First-principles data

Q: What does r2SCAN meta-GGA give for triclinic As4O12Si3 (P1)?
A: The formation energy is -2.06 eV/atom.

Task: estimate the r2SCAN meta-GGA result for monoclinic ordered TlLaGe0.5Si0.5O4 (P21).
Answer: formation energy -2.62 eV/atom

Q: What does r2SCAN+U give for LaVO2F (Pnma)?
A: The formation energy is -3.25 eV/atom.

Q: What does rev-vdW-DF2 give for (NH4)2SiF6 (Fm-3m)?
A: The formation energy is -1.62 eV/atom.
Measurements on it find a formation enthalpy of -629.7 kcal/mol (298 K).

Task: estimate the r2SCAN+rVV10 result for IrGe2 (Fm-3m).
Answer: formation energy -0.21 eV/atom

Q: What does HSE06+D3 give for orthorhombic ordered W0.25Mo0.75S2 (Pmmn)?
A: The formation energy is -0.96 eV/atom.

Q: What does r2SCAN+rVV10 give for monoclinic AsBa3 (C2/m)?
A: The formation energy is -0.80 eV/atom.

Q: What does r2SCAN+rVV10 give for tetragonal Ga2PoSi (I-42d)?
A: The formation energy is -0.07 eV/atom.

Q: What does r2SCAN meta-GGA give for tetragonal Li2O17Sr8 (I4/mmm)?
A: The formation energy is -2.04 eV/atom.

Task: estimate the r2SCAN meta-GGA result for monoclinic As2Sb8Zn13 (C2).
Answer: formation energy -0.05 eV/atom

Q: What does r2SCAN+U give for Ag2Zn2Fe(PO4)3 (P21)?
A: The formation energy is -1.95 eV/atom.

Task: estimate the r2SCAN meta-GGA result for monoclinic Al4La3O7 (C2/m).
Answer: formation energy -2.89 eV/atom